First-principles data

Crystal	Symmetry	System	Theory	Remark	Result
Mn2NiPd	P4/mmm	-	r2SCAN+rVV10	doubtful: it relaxed to a cell whose proportions differ from the given one's by over 8%	V/N 13.7 Å³/atom
hexagonal Ru₂Co₃Cu₅	P6̄m2	-	r²SCAN	-	electronic DOS in a window of about ±0.4 eV centered on the Fermi energy 0.678 states/eV per atom; spin polarization near the Fermi level -9.39 %; largest on-site spin moment 1.825 μ_B
cubic Hg₃Se₂Cl₂	I2₁3	As_Se center, 1 out of 8	HSE06	doubtful: it includes the strain energy of another functional's geometry	substitution energy E_sub 1.54 eV
triclinic HfZrSe₄I₄	P1	-	GLLB-SC	-	orientationally averaged effective hole mass (harmonic average) 1.235 m_e
tetragonal La₂Ir₃AgSb₄	P4̄m2	In_Ir center (4-fold site), 1 out of 12	HSE12	-	electronic DOS in a window of about ±0.4 eV centered on the Fermi energy 0.286 states/eV per atom
tetragonal Y₄BiTe₃	I4/mmm	-	r²SCAN	-	formation energy -1.46 eV per atom
orthorhombic NbVMo₃	Cmcm	-	GGA-PBEsol	without LO-TO splitting	highest optical phonon frequency at Γ 302 1/cm
rhombohedral nickelous oxide	R3̄m	Rh_Ni center, 1 out of 14	r²SCAN	doubtful: it includes the strain energy of another functional's geometry	substitution energy E_sub 2.88 eV
monoclinic MgLa₂Co₂(100)	C2/m	8.7 Å slab	rMS-RPBEl	-	electron work function 2.65 eV
tetragonal La₂Cu₃GaGe₄	P4̄m2	Pb_Ge center (site 1 of 3), 1 out of 16	r2SCAN+SOC	-	electronic DOS in a window of about ±0.4 eV centered on the Fermi energy 0.252 states/eV per atom
In3CuAl3Ge2	P-62m	-	r2SCAN+SOC	-	formation energy 0.08 eV per atom
tetragonal YRhBC	P4/nmm	O_C center, 1 out of 8	HSE06	-	substitution energy E_sub -6.06 eV
Na2BeGeSe4	I-4	-	AM05	doubtful	electron effective mass m* 0.27 m_e
tetragonal Y₂Rh₅As₂	P4/mmm	Ag_Rh center (14-fold site), 1 out of 20	r²SCAN	-	lattice parameter a 4.209 Å; unit-cell parameter c 8.752 Å; mean distance between the dopant and its 14 nearest neighbours 2.984 Å; relative variation of the volume per atom 0.774 %
triclinic Pd₁₃Sn₂(001)	P1̄	15.4 Å slab	HSEsol	doubtful: it includes the strain energy of another functional's geometry	surface formation energy 1.77 J/m2
cubic NbMnCoGa	F4̄3m	-	GGA-PBEsol	doubtful: the average over energy may be far from the value at the Fermi level itself, and can even change the other way	electronic DOS in a window of about ±0.4 eV centered on the Fermi energy 0.595 states/eV per atom
orthorhombic WIr₂Rh	Amm2	neutral Va_W center (site 1 of 2), calculated in a cell of 32 atoms	r²SCAN	-	mean outward relaxation of the nearest neighbours around the defect 0.002 Å; max. displacement of host atoms 0.036 Å
rhombohedral LaPdCuGa(112̄0)	R3m	4.3 Å slab	HSE06	doubtful: it includes the strain energy of another functional's geometry	surface formation energy 1.08 J/m2
tetragonal Ba₂AgO₄(001)	I4/mmm	12.9 Å slab	r2SCAN+rVV10	-	electronic DOS in a window of about ±0.2 eV centered on the Fermi energy 0.155 states/eV per atom
orthorhombic Co₃IrAlGa₃	Pmmm	-	r²SCAN	-	mean bond length at the Ga site for 8-fold coordination 2.513 Å
tetragonal ordered Si₀.₅Ge₀.₅(001)	P4₁22	d_slab = 4.2 Å, hydrogen termination	HISS	-	electron affinity (EA) 2.66 eV
orthorhombic Cu₂GeS₂Se	Imm2	Zn_Cu center, 1 out of 10	HSE06	-	electronic DOS in a window of about ±0.4 eV centered on the Fermi energy 0.088 states/eV per atom
CoAg	P-3m1	-	GGA-PBEsol	-	formation energy 0.27 eV per atom
orthorhombic AgSbS	Pnma	-	mBEEF	-	orientationally averaged effective hole mass (harmonic average) 0.246 m_e